{"compound": "SrThCl6", "space_group": "R-3", "method": "TASK", "calculated Eg (direct) [eV]": 5.896}
{"compound": "HgGeS", "space_group": "P3m1", "method": "DFT-HSE06", "calculated Eg (direct) [eV]": 1.868}
{"compound": "In2Po5", "space_group": "C2/m", "method": "HSE12", "calculated Eg (direct) [eV]": 1.129}
{"compound": "Hf3TiS3Se5", "space_group": "Pm", "method": "HSE06+D3(BJ)", "calculated Eg (direct) [eV]": 0.994, "hole effective mass mh* harmonically averaged over directions [m₀]": 0.269}
{"compound": "Pb5S4Te", "space_group": "Immm", "system": "(100) surface, 8.5 Å film", "method": "DFT-r2SCAN", "calculated Eg (direct) [eV]": 0.943}
{"compound": "Al2PAs", "space_group": "I-42d", "method": "DFT-r2SCAN", "calculated Eg (direct) [eV]": 1.837}
{"compound": "CdSnWO6", "space_group": "P42nm", "system": "(100) facet, 9.7 Å thick layer", "method": "DFT-PBEsol", "calculated Eg (direct) [eV]": 2.285}
{"compound": "USb2O6", "space_group": "C2/m", "method": "HSE06+D3(BJ)", "calculated Eg (direct) [eV]": 2.621, "hole effective mass mh* harmonically averaged over directions [m₀]": 0.797}
{"compound": "orthorhombic silver aluminate", "system": "(100) facet, 10.7 Å thick layer", "method": "HISS+SOC", "calculated Eg (direct) [eV]": 3.156}
{"compound": "AlPSiS", "space_group": "P3m1", "system": "sheet, 1 layer", "method": "HSE06+D3", "calculated Eg (direct) [eV]": 3.196, "hole effective mass mh* harmonically averaged over directions [m₀]": 2.191}
{"compound": "MgZn4S4Te", "space_group": "R3m", "method": "DFT-PBEsol", "calculated Eg (direct) [eV]": 0.306}
{"compound": "HfSnS3Se", "space_group": "Imm2", "system": "(110) facet, 5.2 Å thick layer", "method": "HSE12s", "calculated Eg (direct) [eV]": 2.026}
{"compound": "Ag2HgGeSSe3", "space_group": "Cm", "system": "(010) surface, 4.1 Å film", "method": "HISS", "calculated Eg (direct) [eV]": 3.189}
{"compound": "Pb5SSe4", "space_group": "I4/m", "method": "DFT-PBEsol", "calculated Eg (direct) [eV]": 0.178}
{"compound": "SnPtO4", "space_group": "Cmmm", "system": "(100) facet, 13.1 Å thick layer", "method": "DFT-HSE06", "calculated Eg (direct) [eV]": 1.344}
{"compound": "IrAsTe", "space_group": "P21/c", "system": "(010) facet, 12.3 Å thick layer", "method": "HISS+SOC", "calculated Eg (direct) [eV]": 0.744}
{"compound": "RhGeTe", "space_group": "Pbca", "method": "HISS", "calculated Eg (direct) [eV]": 1.038}
{"compound": "CdGa2HfO6", "space_group": "P-3m1", "system": "(11-20) surface, 6.8 Å film", "method": "DFT-PBEsol", "calculated Eg (direct) [eV]": 1.790}
{"compound": "Cs2VOF5", "space_group": "I4mm", "method": "optPBE-vdW", "calculated Eg (direct) [eV]": 2.903}
{"compound": "Al2Si2P3Br3", "space_group": "P31m", "method": "mTASK", "calculated Eg (direct) [eV]": 3.696}
{"compound": "zinc perrhenate", "space_group": "P-3m1", "system": "nanosheet, 1-layer slab", "method": "HSE06+D3(BJ)", "calculated Eg (direct) [eV]": 5.584}
{"compound": "Ba2PdPH", "space_group": "P21/m", "system": "(010) facet, 8.8 Å thick layer", "method": "N12-SX", "calculated Eg (direct) [eV]": 1.585}
{"compound": "SrHSBr", "space_group": "P63mc", "system": "(11-20) facet, 9.3 Å thick layer", "method": "DFT-HSE06", "calculated Eg (direct) [eV]": 4.745}
{"compound": "KNa2VO4", "system": "(100) film, about 14 Å thick (on the ordered crystal's own axes), with Se for the outermost O", "method": "vdW-DF3-opt2", "calculated Eg (direct) [eV]": 1.605}